Relaxed structures from a DFT study of the gas-phase ligand exchange ScBr3 + SiH2I2 → ScBr2I + SiH2BrI

They can include metastable forms and fragments. Learned potentials proposed many of the starting structures.

The reactants' complex (3 Br, 2 H, 2 I, 1 Sc and 1 Si atoms, singlet), relaxed in ωB97X-D3(BJ):
9
pbc="F F F"
Sc -0.642 0.314 -1.86
Br -2.572 -0.208 -3.23
Br 1.25 -1.231 -1.789
Br -0.04 2.639 -1.523
I 0.496 0.193 3.901
Si 0.652 -0.346 1.569
H 1.175 -1.706 1.391
H 1.347 0.719 0.833
I -1.667 -0.374 0.708
